Computed values

monoclinic ZnBeNaAs2 (No. 12) was studied in r²SCAN, where its formation energy equals -0.37 eV/atom.

monoclinic ZrMnLi2S4 (No. 10) was studied in r²SCAN, where its formation energy equals -1.55 eV/atom.

tetragonal IrMn2Ti3 (No. 123) was studied in r²SCAN, where its formation energy equals -0.47 eV/atom.

Within r²SCAN, tetragonal Ni5MnS (No. 123) is found to have a formation energy of -0.22 eV/atom.

Within r²SCAN+rVV10, CaPb2I6 (R-3m) is found to have a formation energy of -1.10 eV/atom.

trigonal LaBaNaCl6 (No. 163) was studied in r²SCAN+rVV10, where its formation energy equals -2.66 eV/atom.

tetragonal AuNiV2 (No. 123) was studied in r²SCAN, where its formation energy equals -0.11 eV/atom.

orthorhombic Bi3SnBa2 (No. 62) was studied in r²SCAN+rVV10, where its formation energy equals -0.75 eV/atom.

Within r²SCAN, rhombohedral Ga2EuSb2O7 (No. 155) is found to have a formation energy of -1.99 eV/atom.

tetragonal Ir4ZrY2Ge3 (No. 115) was studied in r²SCAN, where its formation energy equals -0.91 eV/atom.

monoclinic C6H6Cl2CuN4 (No. 4) was studied in r²SCAN+rVV10, where its formation energy equals -0.19 eV/atom.

Within r²SCAN, monoclinic AuMnSe4 (No. 10) is found to have a formation energy of -0.35 eV/atom.

Within r²SCAN+rVV10, triclinic Re2La10Br15 (No. 2) is found to have a formation energy of -1.73 eV/atom.

Within r²SCAN, orthorhombic Ag2LaBa (No. 31) is found to have a formation energy of -0.23 eV/atom.

triclinic C5H9CuNO5 (No. 2) was studied in r²SCAN+rVV10, where its formation energy equals -0.57 eV/atom.

monoclinic C4HCl2NO2 (No. 14) was studied in r²SCAN+rVV10, where its formation energy equals -0.42 eV/atom.

CrTa2Te2Se4 (Pc) was studied in r²SCAN+rVV10, where its formation energy equals -0.70 eV/atom.

Within r²SCAN, monoclinic Bi2Ga3In8 (No. 12) is found to have a formation energy of 0.06 eV/atom.

CaLaPdCu (Amm2) was studied in r²SCAN, where its formation energy equals -0.47 eV/atom.

Within r²SCAN, tetragonal Ir6MnV (No. 123) is found to have a formation energy of -0.39 eV/atom.

orthorhombic VTiC (No. 62) was studied in r²SCAN, where its formation energy equals -0.63 eV/atom.

cubic Al2RhCo (No. 225) was studied in r²SCAN, where its formation energy equals -0.83 eV/atom.

Within r²SCAN, Co4Ni15Zn (P4/mmm) is found to have a formation energy of -0.02 eV/atom.

Within r²SCAN, Ag2PdCl2F2 (Cmce) is found to have a formation energy of -0.97 eV/atom.

Cs(UO2)2(C2O4)2(OH)·H2O (P21/m) was studied in r²SCAN+U, where its formation energy equals -1.97 eV/atom.

Within r²SCAN+rVV10, tetragonal ZnAgBa4 (No. 123) is found to have a formation energy of -0.15 eV/atom.

Within r²SCAN, tetragonal CeNF (No. 129) is found to have a formation energy of -2.84 eV/atom.

orthorhombic Ga2ZnAg2 (No. 36) was studied in r²SCAN, where its formation energy equals 0.05 eV/atom.

tetragonal Al3CaLiN4 (No. 88) was studied in r²SCAN, where its formation energy equals -1.39 eV/atom.

rhombohedral RbCrC2O6 (No. 148) was studied in r²SCAN+U, where its formation energy equals -1.91 eV/atom.

Within r²SCAN+U, monoclinic Mn2CoSr3O9 (No. 12) is found to have a formation energy of -2.30 eV/atom.

Within r²SCAN+rVV10, trigonal ScLuCCl2 (No. 156) is found to have a formation energy of -1.87 eV/atom.